Calculated properties

C<sub>26</sub>H<sub>12</sub>Se<sub>8</sub> in P-1 / TM / hole effective mass m<sub>h</sub>* harmonically averaged over directions 1.964 m_0